Computed values

r²SCAN on HSE06 geometries gives a Ga-site vacancy complexed with a P-site vacancy (V_Ga–V_P) in GaP (gallium phosphide) (charge -1, spin 1/2, about Cs symmetry, nucleus: P with 4 Ga at 2.33 to 2.38 Å, 2.33 Å from the atom with the most spin, mean of 2 alike) (remark: this charge is never the stable one; the isotropic part lacks core polarization) a ³¹P Fermi contact hyperfine constant of 31.4 MHz and an axial hyperfine parameter b of phosphorus-31 (with A∥ = a + 2b) of 9.75 MHz.
HSE06 predicts that a vacancy of P in zinc-blende InP [F-43m] (charge +2, spin 1/2, about C3v symmetry, nucleus: P with 4 In at 2.51 to 2.59 Å, 2.51 Å from the atom with the most spin, mean of 6 alike) (remark: this charge is never the stable one; the isotropic part lacks core polarization) has a ³¹P Fermi contact hyperfine constant of 7.64 MHz and an axial hyperfine parameter b of phosphorus-31 (with A∥ = a + 2b) of 4.74 MHz.